First-principles data

| formula | symmetry | case | method | remark | result |
|---|---|---|---|---|---|
| WSi2 | I4/mmm | bound C–vacancy pair, with the vacancy on the Si site,, C coordination: 1 Si + 4 W, incl. E_f(V_Si) vs. elemental Si, C source: CH4, H2 released | RPBE on rescaled r2SCAN geometries | not checked against measurements; vacancy energies converge slowly with the cell's size in this crystal | heat of solution without zero-point correction 4.97 eV; solution energy including r2SCAN zero-point energy 4.39 eV |
| β-Ga2O3 | C2/m | Be–Be complex (Be_Ga–Be_Ga), charge -1, spin 1/2, on the Ga site with 4 O at a mean 1.84 Å and the Ga site with 4 O at a mean 1.84 Å, about Cs symmetry, nucleus: Ga with 4 O at 1.83 to 1.87 Å, 3.45 Å from the atom with the most spin, mean of 2 alike | PBEsol on HSE06 geometries | the isotropic part lacks core polarization | Fermi contact term for ⁶⁹Ga -13.5 MHz; ⁶⁹Ga anisotropic hyperfine parameter b (A∥ = a + 2b) 0.55 MHz |
| 6-atom Sb cluster on the β-Si3N4(10-10) surface terminated by 4.5 NH2 and 4.5 NH per nm² | - | most stable configuration found, no reaction with the surface | r2SCAN+rVV10 | this method missed its lab check | per-atom dissociation energy of the supported cluster into isolated adatoms 1.96 eV; energy to remove one atom from the cluster as an isolated adatom 2.42 eV; cohesive energy per atom of the adsorbed cluster, including its bonding to the surface, vs. free atoms (positive = bound) 2.37 eV; binding energy relative to separate adsorbed clusters of 4 and 2 atoms (positive if bound) 0.85 eV; binding energy relative to separate adsorbed clusters of 3 and 3 atoms (positive if bound) 1.39 eV |
| Al7BN8 | Cm | Pb on the B site (Pb_B), ordered alloy | r2SCAN | - | nearest-neighbour distance d_NN of Pb (neighbour: N), charge +1 2.14 angstrom; Δr(Pb) from the lattice site, q = +1 0.08 angstrom; nearest-neighbour distance d_NN of Pb (neighbour: N), charge 0 2.23 angstrom; Δr(Pb) from the lattice site, q = 0 0.09 angstrom; nearest-neighbour distance d_NN of Pb (neighbour: N), charge -1 2.32 angstrom; Δr(Pb) from the lattice site, q = -1 0.11 angstrom |
| amorphous In-Zn oxide (In:Zn = 1:2) | - | In atom (bonded to 5 O; to 6 O without the defect; 2.22 Å from the defect) at an O vacancy (charge 0; the missing O was bonded to 1 In and 3 Zn; nearest metals Zn at 1.7 Å, Zn at 1.8 Å, In at 2.2 Å, Zn at 2.7 Å and In at 3.0 Å) | LAK on r2SCAN geometries | such values missed their lab check, which had only other elements; a learned potential made the glass; it may ionize in a larger cell; includes a lasting rearrangement of the glass | C_Q (e²qQ/h) of ¹¹⁵In -114 MHz |
| interfacial diffusion of Zn at the Rh(111)/α-quartz SiO2(0001) coincidence interface with O termination | - | 13:4 coincidence cell, rotation angle 13.9°, SiO2 strained by -1.5% and -1.5% | r2SCAN | this method missed its lab check; an idealized interface | energy of substitutional Zn relative to the lowest-energy Zn configuration there 0.00 eV; substitutional zinc–rhodium vacancy pair energy relative to the most stable zinc state there 0.50 eV; interstitial or interstitialcy Zn defect energy, with the most stable Zn state there as zero 0.26 eV |
| wurtzite ZnO(10-10) surface, hydroxylated to 3.0 terminal OH nm⁻² and 3.0 bridging OH nm⁻², with 3.0 H2O nm⁻² | - | reaction O-H* + AlMe3 → O-AlMe2* + CH4 (first ligand exchange), surface supercell of 1.34 nm² | r2SCAN+rVV10 | this method missed its lab check on barriers | surface reaction barrier from the adsorbed reactant, E_act 0.53 eV; energy of the transition state above the separated reactants -1.08 eV; barrier for the back reaction of the adsorbed products 2.28 eV |
| cation-codoped polar orthorhombic ZrO2 containing Sc (12.5% of cation sites) and W (6.25% of cation sites) | - | mechanically free, single SQS configuration Zr26Sc4W2O64, uniform polarization flip, spacer layers turn polar and polar layers turn into spacers | PBEsol | the same calculation in r2SCAN+rVV10 missed its lab check; another path to the same state is lower; real films switch at far lower fields | homogeneous-switching coercive field from the path's steepest slope, forward 8.9 MV/cm; backward intrinsic coercive field (maximum-slope estimate from the switching path) 11.6 MV/cm |
| OsAl | Pm-3m | Co on the Os site (Co_Os), element-rich limits at μ_i = μ_i(pure element) or where a vacancy formation energy reaches zero, other compounds neglected | PBEsol on r2SCAN geometries | not checked against measurements | solution energy of Co under Os-rich conditions, relative to bulk Co -0.31 eV; solution energy of Co under Al-rich conditions, relative to bulk Co -1.02 eV |
| HfZrO4 | Pc | Sc on the Hf site (Sc_Hf), polar orthorhombic phase, Hf and Zr in alternate (001) planes, charge 0, spin 1/2, about C1 symmetry, nucleus: O with 2 Hf at 2.03 to 2.22 Å and 1 Zr at 2.16 Å, 2.58 Å from the atom with the most spin | HSE06 | a lower, rearranged state exists | smallest-magnitude principal value of the ¹⁷O hyperfine tensor 0.20 MHz; ¹⁷O principal hyperfine coupling constant (middle by magnitude) 0.45 MHz; ¹⁷O principal hyperfine coupling constant (largest in magnitude) -43.3 MHz; core-polarization contribution to the ¹⁷O isotropic hyperfine coupling constant 12.3 MHz |
| first intermediate in the aqueous cleavage of the Si-O bond of Si(OH)3-OH by H3PO4 | - | 1 further explicit water, etchant at 1 mol/L, associative path; at this point: adduct | ωB97M-V/SMD//B3LYP-D4 | - | Wiberg bond order (WBO) of the silicon–oxygen bond to the leaving group 0.62; partial charge on the central Si from IAO population analysis 1.89 e; IAO charge on the leaving O -0.96 e |
| C-for-Si substitution near the SiO2/Si3N4 interface | - | at a depth of 1.8 Å in amorphous SiO2 from interface 2, with 1 N and 3 O nearest neighbors | HISS | one site in one model; shallow levels aren't counted; includes a wider rearrangement of the stack; its depth differs with its charge | lowest-formation-energy charge state with the Fermi level at the valence band edge of amorphous Si3N4 0.00 e; most stable charge state when E_F lies at the CBM of a-Si3N4 -2 e |